Computed values

## Na5SrCl7 (Cmcm)
DFT (r2SCAN) results
E_g (r2SCAN, no SOC): 5.90 eV

## AlPSeS3 (P1)
DFT (r2SCAN) results
E_g (r2SCAN, no SOC): 2.35 eV

## Ac(OH)2I (P21/m)
DFT (r2SCAN) results
E_g (r2SCAN, no SOC): 4.24 eV

## CoZr6Cl15 (Im-3m)
DFT (r2SCAN) results
E_g (r2SCAN, no SOC): 1.34 eV

## Rb3Ge2Br7 (P21/c)
DFT (r2SCAN) results
E_g (r2SCAN, no SOC): 3.13 eV

## Ca2ZnO3 (Immm)
DFT (r2SCAN) results
E_g (r2SCAN, no SOC): 3.46 eV

## YAg2SbS4 (P2/m)
DFT (r2SCAN) results
E_g (r2SCAN, no SOC): 0.50 eV

## C11H11NO4 (P21)
DFT (r2SCAN) results
E_g (r2SCAN, no SOC): 4.56 eV